Calculated properties

r²SCAN+rVV10 predicts that ZrW2SSe5 in Cm has a mean distance d<sub>avg</sub> of the 6 nearest atoms from the W site of 2.561 Å.

r²SCAN+D3(BJ) predicts that monoclinic ZrW<sub>2</sub>S<sub>6</sub> in No. 12 has a mean distance d<sub>avg</sub> of the 6 nearest atoms from the W site of 2.453 Å.

r²SCAN+rVV10 predicts that SnWS4 in Cm has a mean distance d<sub>avg</sub> of the 6 nearest atoms from the W site of 2.420 Å.

r2SCAN gives CN2Ta2W in Pm a mean distance d<sub>avg</sub> of the 6 nearest atoms from the W site of 2.144 Å.

r²SCAN+D3(BJ) gives monoclinic ordered WS<sub>1.2</sub>Se<sub>0.8</sub> in No. 8 a mean distance d<sub>avg</sub> of the 6 nearest atoms from the W site of 2.454 Å.